Computed values

compound & space group & theory & result \\
\hline
monoclinic WTi3 & P21/m, #11 & r2SCAN & field gradient Vzz (W) 11.6 ×10²¹ V/m²; field gradient's asymmetry (W) 0.35 \\
monoclinic Zr5InS8 & Cm, #8 & r2SCAN & field gradient Vzz (In) -2.24 ×10²¹ V/m²; field gradient's asymmetry (In) 0.98; quadrupole coupling size (In) 41.8 MHz; highest NQR line (In) 6.39 MHz \\
orthorhombic Sn2InNi2 & Pmmn, #59 & r2SCAN & field gradient Vzz (In) 7.18 ×10²¹ V/m²; field gradient's asymmetry (In) 0.58; quadrupole coupling size (In) 134 MHz; highest NQR line (In) 21.7 MHz \\
monoclinic La4SiPSe2 & P2/m, #10 & r2SCAN+rVV10 & field gradient Vzz (Si) 0.29 ×10²¹ V/m²; field gradient's asymmetry (Si) 0.25; field gradient Vzz (P) 0.61 ×10²¹ V/m²; field gradient's asymmetry (P) 0.55 \\
Tl2U3TaO12 & P-1 & r2SCAN+U & field gradient Vzz (Tl) -5.54 ×10²¹ V/m²; field gradient's asymmetry (Tl) 0.82; field gradient Vzz (Ta) -7.78 ×10²¹ V/m²; field gradient's asymmetry (Ta) 0.66; quadrupole coupling size (Ta) 596 MHz; highest NQR line (Ta) 122 MHz \\
monoclinic PuCdPb2O6 & C2/m, #12 & r2SCAN+U & field gradient Vzz (Pb) -8.40 ×10²¹ V/m²; field gradient's asymmetry (Pb) 0.68; field gradient Vzz (Cd) 14.1 ×10²¹ V/m²; field gradient's asymmetry (Cd) 0.40 \\
monoclinic RuZr5 & C2/m, #12 & r2SCAN & field gradient Vzz (Ru) -6.04 ×10²¹ V/m²; field gradient's asymmetry (Ru) 0.63; quadrupole coupling size (Ru) 67.2 MHz; highest NQR line (Ru) 18.9 MHz \\
monoclinic ZnSr2AsP & P21/m, #11 & r2SCAN+rVV10 & field gradient Vzz (Zn) 12.5 ×10²¹ V/m²; field gradient's asymmetry (Zn) 0.48; quadrupole coupling size (Zn) 36.9 MHz; highest NQR line (Zn) 10.6 MHz; field gradient Vzz (As) 5.18 ×10²¹ V/m²; field gradient's asymmetry (As) 0.69 \\
monoclinic CrAlIn2S6 & C2/c, #15 & r2SCAN & field gradient Vzz (In) -7.07 ×10²¹ V/m²; field gradient's asymmetry (In) 0.79; quadrupole coupling size (In) 132 MHz; highest NQR line (In) 20.8 MHz; field gradient Vzz (Al) -1.20 ×10²¹ V/m²; field gradient's asymmetry (Al) 0.07 \\
orthorhombic PdIrV2 & Pmmn, #59 & r2SCAN & field gradient Vzz (V) 2.03 ×10²¹ V/m²; field gradient's asymmetry (V) 0.82; quadrupole coupling size (V) 2.55 MHz; highest NQR line (V) 0.507 MHz; field gradient Vzz (Pd) 2.50 ×10²¹ V/m²; field gradient's asymmetry (Pd) 0.50 \\
monoclinic Zn2NpO10P2 & C2/m, #12 & r2SCAN+U & field gradient Vzz (Zn) 8.06 ×10²¹ V/m²; field gradient's asymmetry (Zn) 0.17; quadrupole coupling size (Zn) 23.8 MHz; highest NQR line (Zn) 7.09 MHz; field gradient Vzz (P) 0.41 ×10²¹ V/m²; field gradient's asymmetry (P) 0.04 \\
monoclinic WGdO4Cl & C2/m, #12 & r2SCAN & field gradient Vzz (Gd) 7.50 ×10²¹ V/m²; field gradient's asymmetry (Gd) 0.17; quadrupole coupling size (Gd) 230 MHz; highest NQR line (Gd) 116 MHz; field gradient Vzz (W) 17.5 ×10²¹ V/m²; field gradient's asymmetry (W) 0.19 \\